DFT results

A C atom (in a molecule with no bond to the surface; bonded to H, 2 C and Pt; one of 4 alike) of intact adsorbed Pt(MeCp)Me3 on a-Al2O3 (7.2 OH/nm²) (surface coverage 0.90 nm⁻²) was studied in r2SCAN ΔSCF on r2SCAN+rVV10 geometries (remark: its lab check passed, but had no case like this; one small patch, and a learned potential made the glass; the surface is metastable, as it has a lower form), where its binding energy E_b of the carbon 1s level with respect to the vacuum level of the surface without adsorbates (calibrated to one measured line) equals 289.33 eV.
Pd in place of one Si atom 2.8 Å below the Si/Ti-terminated C54-TiSi2(131) surface (axes a < b < c) was studied in rev-vdW-DF2 (remark: this method missed its lab check on pure metals), where its E_f(Pd_Si) with respect to solid Pd and Si equals 0.70 eV and its E_segr from a like site at 4.6 Å depth to this site (negative if exothermic) equals -0.43 eV.
the reaction MoH2Cp2* → MoH2(cyclo[CCHCHCHCH])(Cp)* + H* on Si-terminated tetragonal MoSi2(112) precovered with 3.6 N(CH3)2 per nm² (simulation cell of 1.65 nm² in the surface plane) was studied in harmonic transition-state theory on r2SCAN+rVV10//rev-vdW-DF2 (remark: the same calculation in rev-vdW-DF2 missed its lab check on clean surfaces' barriers; may be too fast, as any rise to the separated fragments isn't counted), where its log₁₀ of the forward rate constant k_f (s⁻¹) at 200 °C equals -2.0, its log₁₀ of the forward rate constant k_f (s⁻¹) at 300 °C equals 0.4, its log₁₀ of the forward rate constant k_f (s⁻¹) at 400 °C equals 2.1 and its base-10 logarithm of the reaction probability per incident gas molecule at 300 °C, if not blocked by the layer equals -11.8.
Co_Ti in anatase titanium dioxide (total magnetic moment 3 μB for q = +2 and 2 μB for q = +1, metastable configuration at q = +1) was studied in DD-r2SCAN (remark: the same atoms are lower as another defect; the spin is unsure; such values missed their lab check), where its emission FWHM at 0 K for electron capture in charge state +2 equals 0.53 eV.
Within DFT-HSE06, Ru_i in 4H-silicon carbide (4H polytype, charge +1, spin 1/2, about Cs symmetry, nucleus: Ru with 6 Si at 2.14 to 2.63 Å and 6 C at 2.19 to 2.35 Å, part of the defect and with the most spin) (remark: transition-metal guests' couplings missed their lab check; the orbital term is left out, and may be large) is found to have a ¹⁰¹Ru A-tensor principal component (smallest in magnitude) of 2.91 MHz, an A(¹⁰¹Ru) principal component of intermediate magnitude of 80.8 MHz, an A(¹⁰¹Ru) principal component of largest magnitude of 82.0 MHz and a core-polarisation contribution to A_iso(Ru-101) of 15.6 MHz.
Within rev-vdW-DF2//r2SCAN+rVV10, the reaction N(surface) + 2 H2O(g) → 2 O(surface) + NH3(g) + 1/2 H2(g) on initially bare cubic TaN(100) after substitution of 7.8 N per nm², each by 2 O (lateral cell area of 0.77 nm²) (remark: not checked against measurements; a rebuilt layer, which a real surface needn't reach; r2SCAN+rVV10's magnetism here may be an artefact; the slab may be too thin; the starting surface has a lower form) is found to have a mean ΔE_rxn from zero up to this coverage of -2.52 eV and a mean reaction energy between 5.2 nm⁻² and this coverage of -1.78 eV.
the reaction CH3C(C)C(C)CH3* → 2 CH3CC* on Ru/Si-terminated CsCl-type RuSi(110) precovered with 14.4 Si per nm² (simulation cell of 0.97 nm² in the surface plane) was studied in rev-vdW-DF2 (remark: this method missed its lab check on clean surfaces' barriers; the surface itself rearranges; the barrier may be too low, as DFT didn't follow the whole path), where its transition-state energy relative to the separately adsorbed products equals 2.15 eV and its transition-state energy relative to that on the clean surface, both referenced to the gas phase equals 1.29 eV.
Within r2SCAN+rVV10, Si DB with Si_2O backbonding near the HfO2/Si(001) interface (0.4 Å into the Si from interface 1, the upper (001) face of Si against HfO2, total charge 0, reaction: Si-H + H2O → Si-OH + H2) (remark: one path at one site in one model; more than one step, with one saddle converged; not checked against measurements) is found to have a transition state (TS) energy with the non-interacting neutral passivated defect and H2O gas molecule as the reference of 1.06 eV.
an unsupported (010) nanosheet comprising 6 cationic layers of orthorhombic Pca21-HfO2 (bulk P along [001], H2O surface density of 3 per 26 Å² on each of the two faces) was studied in PBEsol on r2SCAN+rVV10 geometries (remark: the same calculation in r2SCAN+rVV10 missed its lab check; the bare film is only metastable), where its binding energy per adsorbed H2O relative to the pristine film (negative for favorable binding) equals -1.371 eV.
the saddle point for the gas-phase WO2Cl2 + CH3SH → WO2(CH3S)Cl + HCl protonolysis reaction (singlet reaction channel) was studied in ωB97X-D3(BJ), where its absolute frequency of the imaginary mode equals 303 1/cm and its Hirshfeld fragment charge (first reactant) equals -0.14 e.
Within LAK on r2SCAN geometries, a Ga atom (bonded to 4 O; 3.48 Å from the defect) at interstitial H (charge -1; as a hydroxyl; nearest metals Ga at 2.4 Å, Ga at 2.4 Å, Ga at 2.7 Å, Zn at 2.8 Å and Ga at 3.1 Å) in amorphous Ga-Zn-O with Ga:Zn = 2:1 (remark: such values missed their lab check; a learned potential made the glass; metals trap two of the electrons; includes a lasting rearrangement of the glass) is found to have a ⁷¹Ga C_Q of 12.0 MHz.
Within ωB97X-D3(BJ), the activated complex through which IrCl(CO)3 and Si2H6 exchange ligands in the gas phase to form IrH(CO)3 and SiH3SiH2Cl (step 1 of the 2-step singlet mechanism) is found to have a separation of the silicon and chlorine atoms between which the reaction forms a bond of 3.11 Å and a Si–Cl Mayer BO (bond made in the reaction) of 0.03.
W_C at the 30° Shockley partial in carbon (Fd-3m) (Burgers vector 1/6⟨112⟩, line along ⟨110⟩, glide plane (111), core structure: glide set, with its core atoms paired along the line, one defect per 10.1 Å of line) was studied in DFT-r2SCAN (remark: this method missed its lab check in Si), where its binding energy to the dislocation (positive = attractive) for a mid-gap Fermi level, charge state -2 at the core and 0 in the bulk equals 4.81 eV, its E_b to the dislocation (q = +2, E_b > 0 attractive) equals 4.30 eV, its E_b to the dislocation (q = +1, E_b > 0 attractive) equals 3.99 eV, its E_b to the dislocation (q = 0, E_b > 0 attractive) equals 3.63 eV and its E_b to the dislocation (q = -1, E_b > 0 attractive) equals 4.76 eV.
the decomposition of HF* to F* and H* on the (110) surface of Mo3Si, Si-terminated and precovered with 17.7 F per nm² (simulation cell of 1.35 nm² in the surface plane) was studied in harmonic transition-state theory on r2SCAN+rVV10//rev-vdW-DF2 (remark: the same calculation in rev-vdW-DF2 missed its lab check on clean surfaces' barriers; the barrier may be too high, as the path starts above the reactants' lowest state; the surface itself rearranges; the layer rearranges into a higher form than its reference, and a lower one may exist), where its base-10 logarithm of the reaction probability per incident gas molecule at 300 °C, if not blocked by the layer equals -17.8.
Within rev-vdW-DF2, the band of the C-C stretch of CH3 bonded to C (one mode per cell) at the reacting site before the step Et* → CH2=CH2* + H* (earlier: Et is adsorbed alone) on bare Ru(0001) (1.0 nm² cell) (remark: not checked against measurements) is found to have an absolute IR intensity A per cell (E-field perpendicular to the surface) of 1.3 km/mol.
a short-circuited Ru(0001)/HfO2(111)/Ru(0001) capacitor with a polar Pca2_1 film (6 cation planes thick, hcp Ru strained to fit the film, abrupt single-domain model, polarization counted from cubic fluorite, with 1/2 O added for each outermost cation at its top interface, polarized toward the top interface, at the interface that the polarization points away from) was studied in r2SCAN+rVV10 (remark: not checked against measurements), where its surface density of contacts between the film's O and the electrode's Ru equals 11.1 per nm², its minimum O(film)–Ru(electrode) interatomic distance d_min equals 1.98 Å, its average O–Ru contact length (O in the film, Ru in the electrode) equals 2.20 Å, its surface density of contacts between the film's Hf and the electrode's Ru equals 33.4 per nm², its minimum Hf(film)–Ru(electrode) interatomic distance d_min equals 2.99 Å and its average Hf–Ru contact length (Hf in the film, Ru in the electrode) equals 3.45 Å.